DFT results

alpha-Al<sub>2</sub>O<sub>3</sub> [No. 167], gold-for-aluminum substitution (Au<sub>Al</sub>), charge +1, spin 1/2, about C1 symmetry, nucleus: O with 3 Al at 1.91 to 2.08 Å and 1 Au at 2.01 Å, 2.01 Å from the atom with the most spin by r2SCAN on HSE06 geometries => quadrupolar coupling constant χ of oxygen-17 -6.70 MHz, site spin magnetisation (Voronoi-cell integration) 0.033 electrons
baddeleyite-type HfO<sub>2</sub>, lutetium-for-hafnium substitution (Lu<sub>Hf</sub>), charge +1, spin 1, about C1 symmetry, nucleus: O with 3 Hf at 2.05 to 2.17 Å, 3.86 Å from the atom with the most spin by r2SCAN on HSE06 geometries (remark: a lower, rearranged state exists) => quadrupolar coupling constant χ of oxygen-17 -2.51 MHz, site spin magnetisation (Voronoi-cell integration) 0.157 electrons